| Formula | Symmetry | Theory | Remark | Energy relative to the Imm2 structure [meV/atom] |
|---|---|---|---|---|
| intermetallic LaZnGa | Ima2, #46 | rev-vdW-DF2 | doubtful: it includes the strain energy of another functional's geometry | 5.30 |